Tricarbonyl(trimethylenemethane)ruthenium adsorbed on a-HfO2 (6.7 OH/nm²) (1.19 nm² cell, gas at 10 Pa) was studied in transition-state theory on ωB97M-V//r2SCAN+rVV10 (remark: not checked against measurements; one patch of a glass that a learned potential made), where its common logarithm of the fraction of sites occupied by the intact molecule at equilibrium at 250 °C, disregarding reactions equals -4.9.

Tricarbonyl(trimethylenemethane)ruthenium adsorbed on a full inhibitor layer of butanethiol (bound by BuSH + OH* → C4H9S* + H2O; 5.6 per nm²) on Cu native-oxide surrogate, Cu2O(100) with 5.6 bridging OH per square nanometer (1.43 nm² cell, gas at 10 Pa) was studied in transition-state theory on r2SCAN+rVV10 (remark: not checked against measurements; with estimated vibrations), where its common logarithm of the fraction of sites occupied by the intact molecule at equilibrium at 250 °C, disregarding reactions equals -10.8.

Within transition-state theory on rev-vdW-DF2//r2SCAN+rVV10, tricarbonyl(2,3-dimethylbutadiene)ruthenium adsorbed on a full inhibitor layer of pyridine (bound by pyridine → pyridine*; 2.5 per nm²), less one molecule per cell, on clean Ru(0001) surface (1.57 nm² cell, gas at 10 Pa) (remark: not checked against measurements; with estimated vibrations) is found to have a common logarithm of the fraction of sites occupied by the intact molecule at equilibrium at 250 °C, disregarding reactions of 0.0.

Within transition-state theory on optB88-vdW//r2SCAN+rVV10, (benzene)(1,3-cyclohexadiene)ruthenium adsorbed on a-WO3 surface (4.1 OH nm⁻²) representing the native oxide of tungsten (1.46 nm² cell, gas at 10 Pa) (remark: not checked against measurements; one patch of a glass that a learned potential made) is found to have a common logarithm of the fraction of sites occupied by the intact molecule at equilibrium at 250 °C, disregarding reactions of -4.1.

Mo(CO)6 adsorbed on a full inhibitor layer of 2,2,6,6-tetramethyl-3,5-heptanedione (enol) (bound by Hthd + OH* → C11H19O2* + H2O; 1.8 per nm²) on amorphous Al2O3 with 7.2 OH per nm² (1.11 nm² cell, gas at 10 Pa) was studied in transition-state theory on ωB97M-V//r2SCAN+rVV10 (remark: not checked against measurements; one patch of a glass that a learned potential made; the slab has a lower form; with estimated vibrations), where its common logarithm of the fraction of sites occupied by the intact molecule at equilibrium at 250 °C, disregarding reactions equals -8.9.

Tetrakis(dimethylamido)hafnium adsorbed on a full inhibitor layer of butanoic acid (bound by nPrCOOH + OH* → C4H7O2* + H2O; 3.4 per nm²), less one molecule per cell, on a-SiO2 (4.1 OH/nm²) (1.45 nm² cell, gas at 10 Pa) was studied in transition-state theory on ωB97M-V//r2SCAN+rVV10 (remark: not checked against measurements; one patch of a glass that a learned potential made; the slab has a lower form; with estimated vibrations), where its common logarithm of the fraction of sites occupied by the intact molecule at equilibrium at 250 °C, disregarding reactions equals -8.8.

Bis(cyclopentadienyl)dihydridomolybdenum adsorbed on a full inhibitor layer of aniline (bound by aniline → C6H6N* + ½ H2; 2.0 per nm²) on clean W(110) surface (1.48 nm² cell, gas at 10 Pa) was studied in transition-state theory on rev-vdW-DF2//r2SCAN+rVV10 (remark: not checked against measurements; with estimated vibrations), where its common logarithm of the fraction of sites occupied by the intact molecule at equilibrium at 250 °C, disregarding reactions equals -1.9.

MoO2Cl2 adsorbed on a full inhibitor layer of HCOOH (bound by HCOOH → CHO2* + ½ H2; 7.2 per nm²), less one molecule per cell, on clean Mo(110) surface (1.54 nm² cell, gas at 10 Pa) was studied in transition-state theory on r2SCAN+rVV10 (remark: not checked against measurements; with estimated vibrations), where its common logarithm of the fraction of sites occupied by the intact molecule at equilibrium at 400 °C, disregarding reactions equals 0.0.